According to HSE06, orthorhombic LaFeSi2 (space group Cmcm) has an electronic DOS in a window of about ±0.2 eV centered on the Fermi energy of 0.348 states/eV per atom.

According to r²SCAN, the (010) monoclinic Cd2Zn3S5 surface (space group Cm) (d_slab = 7.8 Å) has a specific surface energy of 0.5 J/m2.

According to WC, the (010) monoclinic Fe3CoNi6 surface (space group P21/m) (d_slab = 4.0 Å) has a magnetic moment of 1.5 μB/atom.

According to CHGNet 0.3.0 (machine-learned potential), MnScBiFeO6 (space group R3) has a Γ-point frequency of the computational cell's topmost phonon branch of 489.7 1/cm.

According to r²SCAN+SOC, monoclinic CaPtGe (space group P21/c) has an electronic DOS in a window of about ±0.4 eV centered on the Fermi energy of 0.249 states/eV per atom.

At the r²SCAN level, the (001) orthorhombic HfCoGe surface (space group Pnma) (d_slab = 10.7 Å) shows a workfunction of 3.7 eV.

At the HSE06 level, a slab cut parallel to the (110) plane of La5ScZn4 (~8 Å thick, outermost Zn replaced by Hg) shows an electronic DOS in a window of about ±0.2 eV centered on the Fermi energy of 0.737 states/eV per atom.

At the HISS level, the (11-20) trigonal Ba6Pd2Zn surface (space group P-31m) (d_slab = 15.7 Å) shows a workfunction of 2.3 eV.

At the MACE-MPA-0 (machine-learned potential) level, monoclinic Ni7Li4Cu (space group Pm) shows a Hill shear modulus of 43.20 GPa, a Young's modulus E in the Hill approximation of 111.9 GPa, a Γ-point frequency of the computational cell's topmost phonon branch of 473.0 1/cm, a mixing energy relative to Ni7Cu5 and Ni7Li5 in the Pmm2 structure of -14.75 meV atom⁻¹, a ν_VRH of 0.296 and a longitudinal wave speed cL in a polycrystal of 4.973 km s⁻¹.

At the r²SCAN level, a neutral H vacancy in trigonal K2AgCoH6 (space group P-3m1) (30-atom supercell) shows a total spin magnetic moment of the cell of 1 μ_B and a maximum local spin moment of 0.677 μ_B.

According to vdW-DF-cx, hcp Ru (space group P63/mmc) has an electronic DOS in a window of about ±0.4 eV centered on the Fermi energy of 0.808 states/eV per atom.

According to r²SCAN, neutral antisite S on the Al sublattice in orthorhombic Zr3AlS (space group Cmcm) (30-atom cell, chemical potentials of the pure elements) has a defect formation energy of -1.7 eV.